With HSE06 on r2SCAN geometries, we obtain for an In atom (bonded to 5 O; 3.89 Å from the defect) at an O vacancy (charge +2; the missing O was bonded to 4 In; nearest metals In at 2.5 Å, In at 2.5 Å, In at 2.5 Å, In at 2.7 Å and In at 3.5 Å) in In2O3 (amorphous) (remark: such values missed their lab check, which had only other elements; a learned potential made the glass) a ¹¹⁵In NQCC (C_Q) of -229 MHz.

With HSE06 on r2SCAN geometries, we obtain for an In atom (neighbours O at 2.03, 2.08, 2.09 and 2.20 Å; nearest metal Zn at 3.10 Å; 2.44 Å from the defect) at an O vacancy (charge +2; the missing O was bonded to 1 In, 1 Ga and 1 Zn; nearest metals Zn at 2.3 Å, In at 2.4 Å, Ga at 2.6 Å, In at 3.0 Å and In at 3.2 Å) in a-InGaZnO (In:Ga:Zn = 2:3:1) (remark: such values missed their lab check, which had only other elements; a learned potential made the glass; includes a lasting rearrangement of the glass) a ¹¹⁵In NQCC (C_Q) of 700 MHz and an EFG asymmetry parameter η of 0.28.

With DFT (r2SCAN), we obtain for an In atom (neighbours O at 2.09, 2.13, 2.14 and 2.19 Å; H at 1.95 Å; nearest metal In at 3.15 Å; 1.95 Å from the defect) at an O vacancy holding two H (charge +2; as one H on metal and a hydroxyl; the missing O was bonded to 3 In and 1 Zn; nearest metals In at 2.1 Å, In at 2.3 Å, Zn at 2.3 Å, In at 2.6 Å and Ga at 3.3 Å) in a-InGaZnO (In:Ga:Zn = 4:1:1) (remark: such values missed their lab check, which had only other elements; a learned potential made the glass) a ¹¹⁵In NQCC (C_Q) of 285 MHz and an EFG asymmetry parameter η of 0.42.

Calculations on an In atom (bonded to 5 O; 3.80 Å from the defect) at interstitial H (charge -1; as H on metal; nearest metals Zn at 1.8 Å, In at 2.0 Å, In at 3.3 Å, In at 3.3 Å and In at 3.4 Å) in amorphous indium zinc oxide with an atomic In:Zn ratio of 5:1 with HSE06 on r2SCAN geometries (remark: such values missed their lab check, which had only other elements; a learned potential made the glass; usually not the lowest form at this charge) yield a ¹¹⁵In NQCC (C_Q) of -178 MHz.